DFT results

Ga4S3Se3 in P2/m by PBE+D3(BJ) => formation energy -0.54 eV per atom
Fe3Ni6GeSi2 in P-3m1 by MACE-MPA-0 (machine-learned potential) => lowest optical phonon at the zone centre (negative if imaginary) 43.92 cm⁻¹